DFT results

We ran DD-RSH-CAM on Sn on Ta's site in Ta3N5 (space group Cmcm) (on the 8f site with 6 N neighbours at a mean 2.09 Å) and found that its distance from the Sn atom to its nearest neighbour, N (charge +3) is 2.03 Å, its displacement of the Sn atom from the lattice site (charge +3) is 0.52 Å, its distance from the Sn atom to its nearest neighbour, N (charge -1) is 2.03 Å and its displacement of the Sn atom from the lattice site (charge -1) is 0.06 Å.

When (2,4-dimethylpentadienyl)(ethylcyclopentadienyl)ruthenium adsorbed on a full inhibitor layer of acetic acid (bound by AcOH + NH2* → C2H3O2* + NH3; 4.3 per nm²), less one molecule per cell, on a-Si$_{3}$N$_{4}$ surface bearing 4.3 NH$_{2}$ groups and 4.3 NH groups per nm² (1.16 nm² of surface per supercell) is calculated with r2SCAN+rVV10 (remark: not checked against measurements; one patch of a glass that a learned potential made; the slab has a lower form), the molecular adsorption energy (negative if bound) is -1.01 eV.

When the Σ7 (321)[-111] symmetric tilt grain boundary in CsCl-type RuAl is calculated with DFT-PBEsol (remark: not checked against measurements; the work of separation may be too high; may not be converged), the work of separation is 4.10 J/m².

When Si–O bond cleavage in Si(OH)$_{2}$F-OSi(OH)$_{3}$ (a cluster model of SiO$_{2}$) by OH⁻ in aqueous solution (no further explicit waters, etchant at 1 mol/L, associative path) is calculated with PBE0-D3(BJ)/SMD//B3LYP-D4 (remark: this method missed its lab check; with so few waters the separated reactants lie too high, so the etchant seems too reactive), the Gibbs energy barrier at 25 °C (largest rise from the reactants or any minimum reached first) is 36.9 kJ/mol and the log10 of the Eyring rate per bond in s⁻¹ (25 °C, 1 mol/L of etchant) is 6.3.

When the Sr–Cd pair (neutral atoms, isolated) (lowest state found, head-on (180° c.m. scattering), c.m. energies) is calculated with scalar-relativistic PBE0 (remark: not checked against measurements), the distance of closest approach (at 1000 eV) is 0.683 Å and the distance of closest approach (at 3000 eV) is 0.4805 Å.

We ran DFT-PBEsol on wurtzite-structure GaN with 29.2% of its cation sites occupied by Sc (fully relaxed, single Ga$_{34}$Sc$_{14}$N$_{48}$ SQS, single domain) (remark: not checked against measurements) and found that its elastic constant C11 is 280 GPa, its elastic constant C12 is 136 GPa, its elastic constant C13 is 118 GPa, its elastic constant C33 is 244 GPa and its elastic constant C44 is 74 GPa.

When the reaction B-N + NH3 → B-NH2 + H-N of one molecule with one B-N bond in amorphous SiBCN with 8 at.% H (Si$_{28}$B$_{24}$N$_{54}$C$_{8}$H$_{10}$ model) (single representative site, bond length 1.58 Å, nearest neighbors 3 N for the attacked B and 3 B and 1 Si for the leaving N, whose other bonds lie at 103°, 106° and 136° to the breaking bond) is calculated with rev-vdW-DF2 on r2SCAN+rVV10 geometries (remark: barely checked against measurements; the glass is a bond-switching model; this glass's gap and easiest reactions may be those of defects; probably about 0.2 eV too low, to judge by coupled cluster on molecules), the transition-state energy (relative to the free gas and the empty glass) is 2.04 eV.

We ran DFT-HSE06 on an N vacancy near the interface of Si$_{3}$N$_{4}$ deposited on the polar faces of GaN (a-Si$_{3}$N$_{4}$/GaN(000$\bar{1}$) N-face, interface 2, 4.0 Å into the a-Si$_{3}$N$_{4}$, site bonded to 3 Si) (remark: one site in one model; this method missed its lab check) and found that its effective correlation energy U (charge +1) is 2.48 eV.

We ran r2SCAN+rVV10 on Er-substituted AlN in the layered hexagonal phase, kept flat, with Er at 4.17% cation-site occupancy (unstressed, disorder represented by a single Al$_{46}$Er$_{2}$N$_{48}$ quasirandom cell) (remark: not checked against measurements) and found that its energy relative to the wurtzite phase is 220.0 meV per formula unit.

When Zr at the (10$\bar{1}$2)[1$\bar{2}$10] symmetric tilt grain boundary of hcp Ru (solute concentration at the boundary of 1 atom/0.69 nm²) is calculated with RPBE (remark: the same calculation in r2SCAN missed its lab check), the segregation energy from a substitutional site in bulk Ru (negative if bound) (most stable site) is -0.94 eV.

We ran DFT-r2SCAN on the ($\mathrm{N_{i}}$–$\mathrm{H_{i}}$) defect complex in GaN (charge +1, C1 symmetry, atom: the defect's N, with 1 H, 1 N and 2 Ga as neighbours) and found that its single-atom (Einstein) wavenumber (stiffest axis, with all other atoms held) is 998 cm-1, its single-atom (Einstein) wavenumber (middle axis, with all other atoms held) is 892 cm-1 and its single-atom (Einstein) wavenumber (softest axis, with all other atoms held) is 594 cm-1.

When the ligand transfer O* + SOCl2 → O-SOCl* + Cl*, which hands Cl to a top Mo atom (originally bonded to 6 O) on pristine α-MoO$_{3}$(010) (periodic surface cell, 1.29 nm² in area) is calculated with transition-state theory on RPBE//r2SCAN+rVV10 (remark: not checked against measurements; a lower path may exist; the slab may be too thin), the log10 of the rate of crossing the barrier in s⁻¹ (from the gas at 1 Torr, per free site, 150 °C) is -33.4, the log10 of the rate of crossing the barrier in s⁻¹ (from the gas at 1 Torr, per free site, 250 °C) is -26.9 and the log10 of the rate of crossing the barrier in s⁻¹ (from the gas at 1 Torr, per free site, 350 °C) is -22.5.

We ran r2SCAN + spin-orbit coupling + Boltzmann transport with a constant mean free path on PdSrAs (space group P6$_{3}$/mmc, No. 194) (crystal structure from r2SCAN) (remark: the same calculation in r2SCAN missed its lab check; so anisotropic that a polycrystal's value can lie far from the mean) and found that its apparent carrier density from the size of the mean Hall coefficient at 295 K is 0.813 ×10²² cm⁻³ and its Hall mobility at 295 K per nm of mean free path is 4.60 cm²/(V s).

When $\mathrm{Cr_{Si}}$ in MoSi$_{2}$ (space group I4/mmm, No. 139) is calculated with RPBE + defect scattering theory (remark: not checked against measurements; only the initial slope, as a whole at.% may add far less), the residual resistivity in the dilute limit (averaged over directions) is 215 μΩ cm per at.%.

We ran r2SCAN + T-matrix and Boltzmann transport on $\mathrm{Si_{N}}$ in c-BN (charge state -1, free-carrier scattering neglected, defect concentration 1 × 10²⁰ cm⁻³) (remark: this method missed its lab check on dopants that give free carriers; the defect's scattering is probably a little low) and found that its lattice thermal conductivity at 300 K (free paths limited by boundaries to 20 nm) is 55.3 W/(m K), its lattice thermal conductivity at 300 K (free paths limited by boundaries to 100 nm) is 139 W/(m K) and its lattice thermal conductivity at 300 K (free paths limited by boundaries to 1000 nm) is 289 W/(m K).

We ran RPBE//r2SCAN+rVV10 on the reaction Ga* + PEt3(g) → Ga(PEt3)* at a top Ga atom (originally bonded to 3 F and 2 O) on fluorinated β-Ga2O3(010), with 11.6 F per nm² (1.37 nm² cell) (remark: not checked against measurements; the surface is metastable, as it has a lower form) and found that its reaction energy of the ligand's uptake is -1.06 eV.

We ran ωB97M-V//ωB97X-D3(BJ) on the gas-phase dissociative ionization e⁻ + MgEt(OH) → MgEt⁺ + OH + 2 e⁻ (remark: not checked against measurements) and found that its thermochemical threshold energy at 0 K is 11.11 eV.

When gaseous GeF4(NH3)⁺ (doublet, in loosely held pieces, cation of: amminetetrafluorogermanium) is calculated with ωB97X-D3(BJ), the Hirshfeld charge on the Ge atom is 0.81 e, the least positive Hirshfeld charge on one F atom is -0.18 e, the most positive Hirshfeld charge on one F atom is -0.16 e, the Hirshfeld spin population on the Ge atom is 0.00 and the Hirshfeld spin population on each F atom is 0.00.

When a freestanding NW (wire axis ∥ [100], D = 0.43 nm) of Ru$_{2}$Si (space group Pnma, No. 62) (longitudinal transport at 300 K, one 6-atom Ru$_{4}$Si$_{2}$ unit per period) is calculated with RPBE on rescaled r2SCAN geometries (remark: not checked against measurements), the ballistic conductance is 1.67 G₀, the ballistic conductance per cross-sectional area is 0.857 ×10¹⁵ S/m², the ratio to the bulk's ballistic conductance per area is 1.71, the ratio to the bulk's conductivity (at the same constant relaxation time) is 3.32 and the share of the ballistic conductance in the majority spin channel is 60 %.

When the Σ7 (21-30)[0001] symmetric tilt grain boundary in hcp Re is calculated with DFT-r2SCAN (remark: not checked against measurements), the work of separation to the crystal's plain, relaxed faces is 5.10 J/m² and the work of cleaving the perfect crystal on the boundary's planes is 6.70 J/m².

We ran DFT-PBEsol on Li2PdGa (space group F-43m) (remark: not checked against measurements) and found that its Fermi surface area summed over both spins is 37.4 Å⁻², its mean Fermi velocity is 9.31 ×10⁵ m/s and its density of states at the Fermi level is 0.357 states/(eV atom).

When the gas-phase oxidative addition MoCp2 + SiH2Cl2 → MoH(SiHCl2)Cp2 is calculated with ωB97M-V//ωB97X-D3(BJ) (remark: this method missed its lab check on activation energies), the activation enthalpy at 298 K (from separated reactants, triplet path) is 9.2 kJ/mol.

When the etch step (*Ge)2(*SiH)GeH + F2(g) → (*Ge)(*SiH)GeHF + *GeF (F2 breaking the Ge-Ge back bond) on Si$_{0.5}$Ge$_{0.5}$(100)-2×1 capped with one H per dimer atom (periodic surface cell, 1.22 nm² in area) is calculated with r2SCAN+rVV10 (remark: one random arrangement of the alloy), the zero-point correction to the reaction energy (from the separated reactants to the product) is 0.04 eV.

When gaseous RhI(CO)3⁻ (doublet, anion of: tricarbonyliodorhodium) is calculated with ωB97X-D3(BJ), the Hirshfeld charge on the Rh atom is 0.06 e, the Hirshfeld charge on the I atom is -0.49 e, the least positive Hirshfeld charge on one carbonyl ligand is -0.21 e, the most positive Hirshfeld charge on one carbonyl ligand is -0.18 e, the Hirshfeld spin population on the Rh atom is 0.44 and the Hirshfeld spin population on the I atom is 0.10.